DFT results

Calculations on Mo1 O4 Rb3 (P21/c, #14) (temperature: 300) with Boltzmann equation in r2SCAN+U yield a mean relative phonon linewidth at 300 K (BTE, r2SCAN+U) of 10.51 %.

With G₀W₀@r2SCAN, we obtain for Au1 Si3 Sr2 (Fmmm, #69) (start: r²SCAN) a G0W0 quasiparticle weight at the Fermi level (r2SCAN starting point) of 0.70, a G0W0 band narrowing at the Fermi level (r2SCAN starting point) of -4 % and a width of the occupied bands in r²SCAN-based single-shot GW of 8.17 eV.

Calculations on Pb1 Pd1 (P63/mmc, #194) with DFT (r2SCAN) yield a fully quasi-harmonic mean linear thermal expansivity at T = 300 K computed with r2SCAN of 16.9 ppm/K and a fraction of the positive contribution to thermal expansion canceled by modes with negative Grüneisen parameters at 300 K (r2SCAN) of 2 %.

Calculations on H1 Hf3 N4 (P4mm, #99) with DFT (r2SCAN) yield a plasma energy (minimum over polarisation directions) of 5.07 eV, a second-largest principal plasma energy ħω_p as a fraction of the largest of 1, an α_sol (flat surface) of 50 %, a luminous transmittance in daylight (10 nm film) of 86 %, a localized surface plasmon resonance quality factor −ε1/ε2 at 633 nm of 0.00 and a reflectivity at 633 nm of 8 %.